DFT results

* In2CoSc3 (P4/mmm, #123): hybrid DFT (HSE06) aggregate shear-wave velocity V_S 2.963 km s⁻¹, Debye temperature from elastic constants 357.6 K